Computed values

When extra O atom at an interstitial site near the amorphous HfO₂/amorphous SiO₂ interface (1.0 Å into the amorphous HfO2 from interface 2, bonded to 2 Hf + 1 O at charge +2, bonded to 2 Hf + 1 Si at charge -2) is calculated with r2SCAN (remark: one site in one model; a metastable level in HSE06; the defect moves or rebonds away from this site; not converged with the cell's size; the same calculation in HSE06 missed its lab check), the E(-1/-2) − EV, with EV of amorphous HfO₂ is 1.20 eV. When a Zn atom (neighbours O at 1.97, 1.98, 2.07, 2.23 and 2.29 Å; nearest metal Zn at 2.88 Å; 2.5 Å from the defect) at interstitial H (charge +1; as a hydroxyl; nearest metals Zn at 2.3 Å, Zn at 2.4 Å, Zn at 2.5 Å, Ga at 2.8 Å and Zn at 2.8 Å) in amorphous In-Ga-Zn oxide (In:Ga:Zn = 1:3:6) is calculated with r2SCAN ΔSCF (remark: not checked against measurements; a learned potential made the glass; without the cell's charged background, about 0.2 eV higher per unit of positive charge), the core-electron binding energy shift ΔCEBE of Zn 2p from the Zn mean in the defect-free film is 0.40 eV. When the recoil ejection of AlF from the surface of initially clean Al(100) with 9.4 F atoms added per nm² (kick along the outward normal to the group AlF as a whole, which has 4 Al-F bonds to the surface and whose Al lies 2.09 Å below the highest atom, 1.27 nm² cell at 0 K) is calculated with r2SCAN (remark: this method missed its lab check on differences between elements' cohesive energies), the ΔE for removal of neutral AlF to infinity (all atoms frozen) is 7.38 eV. We ran harmonic transition-state theory on rev-vdW-DF2 on H loss from adsorbed SiH₃CH₃ to give SiH₂CH₃* and H* on the Co/Si termination of CoSi(100) after preadsorption of 3.4 CH₂CHCH₂/nm² (1.17 nm² cell) (remark: this method missed its lab check on clean surfaces' barriers; the layer rearranges into a higher form than its reference, and a lower one may exist; the barrier may be too high, as the path starts above the reactants' lowest state) and found that its log10 k_fwd (s⁻¹) at 200 °C is 9.7, its log10 k_fwd (s⁻¹) at 300 °C is 10.3, its log10 k_fwd (s⁻¹) at 400 °C is 10.7 and its log10 of the reverse rate coefficient in s⁻¹ per surface site at 300 °C, for unit coverages of the reacting species is 10.3. We ran r2SCAN on r2SCAN+rVV10 geometries on a surface O atom (bonded to Si, and to Zr of the adsorbate; 0.4 Å below the adsorbate-free surface's top heavy atom) beside the adsorbed product of the step O-Zr(NMe2)3* + O3 → O-Zr(NMe2)2(NMeCH2-OOOH)* (earlier: Zr(NMe2)4 binds at O-H and loses NMe2 as HNMe2) on α-cristobalite SiO₂(101) with 4.9 Q³ silanols/nm² (coverage 0.61 per nm²) (remark: the product may have lower forms) and found that its Bader atomic charge q(O) in the electronic ground state is -1.49 e and its Bader charge on O in the core-hole state, including the charge of the hole is -0.85 e. When the protonolysis reaction SiHClI₂(g) + HCl(g) → SiCl₂I₂(g) + H₂(g) is calculated with transition-state theory with Eckart tunneling on PBE0-D3(BJ)//ωB97X-D3(BJ) (remark: the same calculation in ωB97M-V missed its lab check on rates), the log₁₀ of the rate coefficient in cm³ molecule⁻¹ s⁻¹ at 100 °C in the high-pressure limit is -35.4, the log₁₀ of the rate coefficient in cm³ molecule⁻¹ s⁻¹ at 200 °C in the high-pressure limit is -30.8, the log₁₀ of the rate coefficient in cm³ molecule⁻¹ s⁻¹ at 300 °C in the high-pressure limit is -27.7 and the log₁₀ of the rate coefficient in cm³ molecule⁻¹ s⁻¹ at 400 °C in the high-pressure limit is -25.6. We ran B3LYP-D4/C-PCM on the intermediate in the aqueous cleavage of the Si-O bond of Si(OH)3-OH by acetic acid (3 further explicit waters, etchant at 1 mol/L, associative path; at this point: adduct) and found that its interatomic distance r(Si-O) for the bond to the departing group is 1.844 Å. When the recoil ejection of AlF from the surface of AlN(0001), with three F for every four top Al atoms (kick along the outward normal to the group AlF as a whole with ligands that it shared with its neighbours, which has 3 Al-N and 1 F-Al bonds to the surface and whose Al lies 1.81 Å below the highest atom, 1.00 nm² cell at 0 K, one trajectory after a recoil of 13.7 eV, the departing fragment being the kicked atoms with any ligands that hung on them, less any that have broken away) is calculated with r2SCAN molecular dynamics, the μ of the departing fragment within its integration spheres at 7.24 fs is 0.00 μB, the μ of the departing fragment within its integration spheres at 15.16 fs is 0.00 μB, the μ of the departing fragment within its integration spheres at 24.25 fs is 0.00 μB, the μ of the departing fragment within its integration spheres at 36.52 fs is 0.00 μB, the μ of the departing fragment within its integration spheres at 54.69 fs is 0.00 μB and the μ of the departing fragment within its integration spheres at 77.36 fs is 0.30 μB. When a Mn-for-B substitution (Mn(B)) in boron nitride in F4̄3m, #216 (charge +2, spin 1, about Td symmetry, nucleus: B with 4 N at 1.56 to 1.58 Å, 4.44 Å from the atom with the most spin, mean of 12 alike) is calculated with HSE06, the ¹¹B quadrupolar coupling constant CQ is 0.32 MHz, the η is 0.19 and the Voronoi atomic spin population ρ is 0.000 electrons. We ran HSE06 on a Re-for-Al substitution (Re(Al)) in B3 aluminum monophosphide and found that its d_min(Re–P), q = +2 is 2.30 Å, its Δr(Re) from the lattice site, q = +2 is 0.05 Å, its d_min(Re–P), q = +1 is 2.31 Å, its Δr(Re) from the lattice site, q = +1 is 0.03 Å, its d_min(Re–P), q = 0 is 2.31 Å and its Δr(Re) from the lattice site, q = 0 is 0.01 Å. We ran r2SCAN+rVV10//rev-vdW-DF2 on NiI2 adsorbed on Ni/Si-terminated NiSi(010) (axes b < a < c) (remark: the same calculation in rev-vdW-DF2 missed its lab check) and found that its E_ads (negative if bound) is -4.34 eV and its ΔEf (vs. Ni(s), HI(g), H₂(g)) is -3.75 eV. When the reaction TaH2(NH2)Cp2* → TaH2Cp2* + NH2* on N-terminated ε-TaN(10-11) is calculated with rev-vdW-DF2 (remark: this method puts whole depositions too far uphill; an adsorbate's ring lies on the surface, and has nearly left its metal), the reaction energy for separately adsorbed reactants and products is -1.24 eV. When CdTe (F-43m) with Al on 3.12% of the Cd sites (4.5×10²⁰ cm⁻³) (periodic array of neutral dopants, at the undoped r2SCAN+rVV10 lattice) is calculated with r2SCAN (remark: the same calculation in HSE06 missed its lab check), the relative SOC correction to m_opt for the undoped host with rigid bands at the same electron concentration n is 0.0 %. When the aqueous cleavage of the Si-O bond of SiF3-OSi(OH)3 (a cluster model of SiO2) by acetic acid (3 further explicit waters, etchant at 1 mol/L, associative path) is calculated with ωB97M-V/C-PCM//B3LYP-D4 (remark: this method missed its lab check), the Gibbs energy of activation at 25 °C taken as the largest increase from the reactants or any preceding minimum is 61.9 kJ mol⁻¹ and the log10 of the Eyring rate constant per bond (s⁻¹) at 25 °C and 1 M etchant is 1.9. When the decomposition of Al(CH₃)₃* to Al(CH₃)₂* + CH₃* on CH₂CHCH₂-covered Al/Ir-terminated IrAl(110) at 2.9 CH₂CHCH₂/nm² (1.02 nm² cell) is calculated with harmonic transition-state theory on rev-vdW-DF2 (remark: this method missed its lab check on clean surfaces' barriers; no saddle, as the path falls straight to the products), the log10 of the reverse rate coefficient in s⁻¹ per surface site at 300 °C, for unit coverages of the reacting species is 5.5 and the log₁₀ of the reaction probability per gas-surface collision at 300 °C, without blocking by the layer is 0.0. We ran HSE06 on Al on Hf's site next to Ta on Hf's site in HfZrO4 in Pc (an ordered alloy, in its lowest form at each charge) (remark: not checked against measurements) and found that its defect relaxation volume in charge state +1 at EF = E_VBM is -5.8 Å^3 and its relaxation volume for q = +1, EF at the CBM is -4.1 Å^3.